Computed values

N$_2$ on the N/Ti-terminated (100) surface of TiN
functional: optB88-vdW//rev-vdW-DF2
remark: the same calculation in rev-vdW-DF2 missed its lab check on binding energies
ΔG of adsorption at 200 °C and a pressure of 10 Pa, harmonic adsorbate model: 0.54 eV
ΔG of adsorption at 300 °C and a pressure of 10 Pa, harmonic adsorbate model: 0.75 eV
ΔG of adsorption at 400 °C and a pressure of 10 Pa, harmonic adsorbate model: 0.96 eV

an isolated pair of neutral Sn and Ba atoms, lowest electronic state found, relative to the separate atoms
functional: scalar-relativistic CCSD(T)
remark: not checked against measurements
interatomic potential energy U(r) at r = 1 Å: 319.4 eV
interatomic potential energy U(r) at r = 1.1 Å: 210.5 eV
interatomic potential energy U(r) at r = 1.2 Å: 142.8 eV
interatomic potential energy U(r) at r = 1.3 Å: 98.99 eV
interatomic potential energy U(r) at r = 1.4 Å: 69.44 eV
interatomic potential energy U(r) at r = 1.5 Å: 48.87 eV

hydroxylated α-Al$_2$O$_3$(0001) surface (15.3 bridging OH nm⁻²), reaction O-H* + O-AlMe2* → (O)2AlMe* + CH4 (later ligand exchange; following O-H* + AlMe3 → O-AlMe2* + CH4; the grafted Al is bonded to one O and one OH of the surface), A = 1.37 nm² per surface cell
functional: r²SCAN+rVV10
remark: not checked against measurements
energy of reaction to the separated products: -1.01 eV
reaction energy with products still adsorbed: -1.19 eV
product desorption energy: 0.18 eV

InGaZnO4 in P2/m, interstitial N, Ga and Zn ordered in rows, charge +1, spin 1, about Cs symmetry, nucleus: Ga with 5 O at 1.87 to 2.11 Å, 2.59 Å from the atom with the most spin
functional: HSE06
remark: this charge is never the stable one; the isotropic part lacks core polarization
principal value of A(⁶⁹Ga) closest to zero: 14.3 MHz
gallium-69 hyperfine parameter along the principal axis of second-strongest coupling: 14.9 MHz
gallium-69 hyperfine parameter along the principal axis of strongest coupling: 21.0 MHz